| Crystal | Symmetry | System | Theory | Remark | Result |
|---|---|---|---|---|---|
| InZr$_{2}$C MAX phase(0001) surface | - | - | the study of adsorption in HSE06 (starting from r2SCAN's structures) | - | HSE06 adsorption energy of H -1.598 eV |
| Nb$_{2}$Ti$_{2}$C$_{3}$(10$\bar{1}$7) surface | R$\bar{3}$m | - | the study of adsorption in HSE06 (starting from r2SCAN's structures) | - | HSE06 adsorption energy of H -1.644 eV |
| Ga$_{2}$Zr$_{2}$Mg(310) surface | P4/mbm | - | the study of adsorption in HSE06 (starting from r2SCAN's structures) | - | HSE06 adsorption energy of H -1.36 eV; HSE06 adsorption energy of N -2.97 eV; hydrogen adsorption energy minus nitrogen adsorption energy with the HSE06 hybrid functional 1.61 eV |
| YHf2B6 | P6/mmm | (11-21) surface | the study of adsorption in HSE06 (starting from r2SCAN's structures) | - | HSE06 adsorption energy of H -1.12 eV |
| HfZr3 | P63/mmc | (0001) surface | the study of adsorption in HSE06 (starting from r2SCAN's structures) | - | HSE06 adsorption energy of H -1.27 eV; OH adsorption energy (HSE06) -2.716 eV; ΔE$_{ads}$(H) − ΔE$_{ads}$(OH) (HSE06) 1.44 eV |
| GaAu$_{8}$K$_{4}$(100) surface | C2/m | - | the study of adsorption in HSE06 (starting from r2SCAN's structures) | on one of two sides that nearly tie | HSE06 adsorption energy of H -0.42 eV |
| ScNi3Si2 | C2/m | (11-3) surface | the study of adsorption in HSE06 (starting from r2SCAN's structures) | - | HSE06 adsorption energy of H -0.80 eV; CH$_{3}$ adsorption energy (HSE06) 0.20 eV; ΔE$_{ads}$(H) − ΔE$_{ads}$(CH$_{3}$) (HSE06) -1.00 eV |
| Rb2S2 | P-62m | (10-10) surface | the study of adsorption in HSE06 (starting from r2SCAN+rVV10's structures) | - | HSE06 adsorption energy of H 0.53 eV |
| NbMnLaCaO$_{6}$(010) surface | Pc | - | the study of adsorption in HSE06 (starting from r2SCAN's structures) | - | HSE06 adsorption energy of H 0.29 eV |
| CuAu-ordered Ga2AsP | P-4m2 | (112) surface | the study of adsorption in HSE06 (starting from r2SCAN's structures) | - | HSE06 adsorption energy of H 0.43 eV |
| SnCu$_{2}$Lu$_{2}$(201) surface | P4/mbm | - | the study of adsorption in HSE06 (starting from r2SCAN's structures) | - | HSE06 adsorption energy of H -0.83 eV; HSE06 adsorption energy of N -1.34 eV; hydrogen adsorption energy minus nitrogen adsorption energy with the HSE06 hybrid functional 0.506 eV |
| tungsten hemiboride (W$_{2}$B) | I4/mcm | (001) facet | the study of adsorption in HSE06 (starting from r2SCAN's structures) | - | HSE06 adsorption energy of H -0.935 eV |
| AlHf$_{3}$N(130) surface | Cmcm | - | the study of adsorption in HSE06 (starting from r2SCAN's structures) | - | HSE06 adsorption energy of H -1.33 eV |
| Sn$_{2}$Ag$_{6}$Ba(102) surface | P4/mmm | - | the study of adsorption in HSE06 (starting from r2SCAN+rVV10's structures) | - | HSE06 adsorption energy of H 0.05 eV |
| Cu$_{6}$Pt(10$\bar{1}$7) surface | R$\bar{3}$m | - | the study of adsorption in HSE06 (starting from r2SCAN's structures) | - | HSE06 adsorption energy of H -0.446 eV; CO adsorption energy (HSE06) -1.66 eV; ΔE$_{ads}$(H) − ΔE$_{ads}$(CO) (HSE06) 1.21 eV |
| GaNb$_{3}$Si(121) surface | Pmc2$_{1}$ | - | the study of adsorption in HSE06 (starting from r2SCAN's structures) | on one of two sides that nearly tie | HSE06 adsorption energy of H -1.392 eV |
| ZnLaCsTe$_{3}$(010) surface | Cmcm | - | the study of adsorption in HSE06 (starting from r2SCAN+rVV10's structures) | - | HSE06 adsorption energy of H 1.63 eV |
| AuMg$_{2}$(210) surface | Pnma | - | the study of adsorption in HSE06 (starting from r2SCAN's structures) | - | HSE06 adsorption energy of H -0.214 eV; CO adsorption energy (HSE06) -0.24 eV; ΔE$_{ads}$(H) − ΔE$_{ads}$(CO) (HSE06) 0.02 eV |
| Zn$_{2}$Au$_{4}$Ag$_{5}$(31$\bar{2}$) surface | C2/m | - | the study of adsorption in HSE06 (starting from r2SCAN's structures) | - | HSE06 adsorption energy of H 0.05 eV; HSE06 adsorption energy of Cl -0.88 eV; hydrogen adsorption energy minus chlorine adsorption energy with the HSE06 hybrid functional 0.92 eV |
| Ca2Pt8Si | P-6m2 | (0001) surface | the study of adsorption in HSE06 (starting from r2SCAN's structures) | - | HSE06 adsorption energy of H -0.643 eV |
| BeCu$_{2}$SiTe$_{4}$(102) surface | I$\bar{4}$2m | slab: large | the study of adsorption in HSE06 (starting from r2SCAN+rVV10's structures) | at this coverage | HSE06 adsorption energy of H -0.71 eV |
| Mg$_{2}$BaO$_{3}$(110) surface | Cmc2$_{1}$ | - | the study of adsorption in HSE06 (starting from r2SCAN's structures) | at this coverage | HSE06 adsorption energy of H 0.309 eV |
| BiNiHf(111) surface | F$\bar{4}$3m | - | the study of adsorption in HSE06 (starting from r2SCAN's structures) | - | HSE06 adsorption energy of H -0.864 eV |
| Nb$_{3}$HfC$_{4}$(01$\bar{1}$8) surface | R$\bar{3}$m | - | the study of adsorption in HSE06 (starting from r2SCAN's structures) | - | HSE06 adsorption energy of H -0.077 eV |
| GaZrRh$_{2}$(112) surface | I4/mmm | - | the study of adsorption in HSE06 (starting from r2SCAN's structures) | - | HSE06 adsorption energy of H -0.65 eV; HSE06 adsorption energy of S -1.868 eV; hydrogen adsorption energy minus sulfur adsorption energy with the HSE06 hybrid functional 1.22 eV |
| Ag$_{2}$C$_{3}$Se$_{3}$(110) surface | P$\bar{1}$ | - | the study of adsorption in HSE06 (starting from r2SCAN's structures) | at this coverage | HSE06 adsorption energy of H -0.11 eV |
| Hf$_{3}$NaN$_{4}$(021) surface | Cmmm | - | the study of adsorption in HSE06 (starting from r2SCAN's structures) | - | HSE06 adsorption energy of H -0.28 eV; HSE06 adsorption energy of S -1.20 eV; hydrogen adsorption energy minus sulfur adsorption energy with the HSE06 hybrid functional 0.92 eV |
| magnesium carbodiimide (MgCN$_{2}$) | R$\bar{3}$m | (01$\bar{1}$2) facet | the study of adsorption in HSE06 (starting from r2SCAN's structures) | - | HSE06 adsorption energy of H 1.66 eV |
| K2PdC2 | P-3m1 | (10-10) surface | the study of adsorption in HSE06 (starting from r2SCAN's structures) | - | HSE06 adsorption energy of H 0.68 eV |
| Cu$_{2}$RhZr(010) surface | Pmmn | - | the study of adsorption in HSE06 (starting from r2SCAN's structures) | - | HSE06 adsorption energy of H -0.744 eV |
| Sr4PdCu3 | Pmm2 | (001) surface | the study of adsorption in HSE06 (starting from r2SCAN's structures) | on one of two sides that nearly tie | HSE06 adsorption energy of H -0.255 eV; CO adsorption energy (HSE06) -0.71 eV; ΔE$_{ads}$(H) − ΔE$_{ads}$(CO) (HSE06) 0.45 eV |
| HgAg$_{4}$Ge$_{2}$S$_{7}$(010) surface | Cc | - | the study of adsorption in HSE06 (starting from r2SCAN+rVV10's structures) | - | HSE06 adsorption energy of H -0.44 eV |